DFT results

Crystal & Symmetry & Case & Theory & Remark & Result \\
\hline
Ag2CdSnSeS3 & Cm, #8 & electron trapped by its own lattice distortion & r2SCAN+rVV10 & no self-trapped carrier was found & polaron binding energy 0.00 eV \\
perovskite LaTmO3 & - & self-trapped hole (STH) & DFT (r2SCAN) & - & polaron binding energy 0.45 eV; Et − Ev 1.41 eV; strain energy of the distorted lattice 0.96 eV; hopping barrier 0.14 eV \\
delafossite CuGaO2 & R-3m & self-trapped hole & DFT (r2SCAN) & no self-trapped carrier was found & polaron binding energy 0.00 eV \\
Li2CdSiS4 & Pmn21 & self-trapped hole & DFT (r2SCAN) & - & polaron binding energy 0.21 eV; Et − Ev 0.82 eV; strain energy of the distorted lattice 0.61 eV; hopping barrier 0.14 eV \\